With GGA-PBEsol, we obtain for Sr2PdIn2Sn4 (space group I4/mmm, No. 139) a density of states N(E) averaged over approximately E_F ± 0.4 eV of 0.477 states/eV per atom.
With r²SCAN, we obtain for the (001) surface of clinopyroxene LiFeSi2O6 (space group C2/c, No. 15) (9.9 Å film) (remark: not the ground state) a largest local spin magnetic moment μ_spin of 3.958 μ_B.
Calculations on a freestanding sheet of ordered Hf0.25Zr0.75S2 (space group P2/m, No. 10) (2 layers) with r2SCAN+D3(BJ) yield a calculated E_g^dir of 1.475 eV.
With r2SCAN+D3(BJ), we obtain for Mg substituting for Ti in Ruddlesden–Popper Sr3Ti2O7 (space group I4/mmm) (1 in 8) (remark: doubtful: it includes the strain energy of another functional's geometry) an energy of substitution of 6.69 eV.